We ran HSE06-D3(BJ)//r2SCAN+rVV10 with a CCSD(T) cluster correction on the etch step (*O)3SiH + HF(g) + HF(g) → (*O)3SiF + HF(g) + H2(g) (HF replacing H, with a second HF as the proton's relay) on α-cristobalite SiO2(101) with 4.9 Si-H per nm² (simulation box with 1.63 nm² in-plane area) (remark: not checked against measurements) and found that its combined adsorption energy E_ads of both molecules in the pre-reaction complex (negative if favourable) is -0.58 eV, its ΔE (separated reactants → separated products) is -1.44 eV, its energy of the adsorbed products relative to the separated reactants is -1.73 eV and its E_des (both gaseous products together) is 0.29 eV.
When the etch step (*Si)2Si(OH)2 + H2O(g) + NH3(g) → (*Si)Si(OH)3 + *SiH + NH3(g) (H2O breaking the Si-Si back bond, with NH3 as the proton's relay; once the site has reacted with 1 H2O) on Si(111), with one H on each top Si atom (1.15 nm² cell) is calculated with rev-vdW-DF2//r2SCAN+rVV10 (remark: not checked against measurements), the combined adsorption energy of the two reactant molecules before reaction (negative = exothermic) is -0.97 eV, the ΔE_rxn (separated reactants → separated products) is -0.68 eV, the reaction energy before product desorption, relative to the separated reactants is -1.25 eV and the desorption energy of the gaseous reaction product is 0.57 eV.
When the etch step (*N)2(*NH)Si(OCH3) + HF(g) + H2O(g) → (*N)2(*NH)SiF + CH3OH(g) + H2O(g) (HF replacing OCH3, with H2O as the proton's relay) on β-Si3N4(0001) slab capped with 6.0 NH2/nm² and 6.0 NH/nm² (simulation box with 1.50 nm² in-plane area) is calculated with r2SCAN+rVV10 (remark: not checked against measurements), the combined adsorption energy E_ads of both molecules in the pre-reaction complex (negative if favourable) is -1.35 eV, the ΔE (separated reactants → separated products) is -0.49 eV, the energy of the adsorbed products relative to the separated reactants is -1.48 eV and the E_des (both gaseous products together) is 0.99 eV.